Calculated properties

At the G0W0@ωB97X-D3(BJ)//ωB97X-D3(BJ) level, gaseous Se(iPr)Cl (name: chloro(isopropyl)selenium) shows an IE of occupied level 7, numbered from the top with degenerate levels merged of 14.2 eV, an IE of occupied level 8, numbered from the top with degenerate levels merged of 14.7 eV, an IE of occupied level 9, numbered from the top with degenerate levels merged of 15.6 eV, an IE of occupied level 10, numbered from the top with degenerate levels merged of 16.2 eV and an IE of occupied level 11, numbered from the top with degenerate levels merged of 19.1 eV. At the G0W0@ωB97X-D3(BJ)//ωB97X-D3(BJ) level, gaseous RhH(PF3) (name: hydrido(trifluorophosphine)rhodium) (remark: not checked against measurements) shows an IE of occupied level 7, numbered from the top with degenerate levels merged of 15.4 eV, an IE of occupied level 8, numbered from the top with degenerate levels merged of 15.9 eV, an IE of occupied level 9, numbered from the top with degenerate levels merged of 17.0 eV, an IE of occupied level 10, numbered from the top with degenerate levels merged of 18.3 eV, an IE of occupied level 11, numbered from the top with degenerate levels merged of 19.0 eV and an IE of occupied level 12, numbered from the top with degenerate levels merged of 22.2 eV.